First-principles data

formula	symmetry	functional	⟨ε$_2$^inter⟩ (800–2500 nm)
ZrRh$_2$	C2/m	DFT (r2SCAN)	40